We ran PBEsol on TaW2 [Fmmm] and found that its density of states within about 0.2 eV of the Fermi level is 0.461 states/eV per atom and its mean Fermi velocity is 7.594 10⁵ m/s.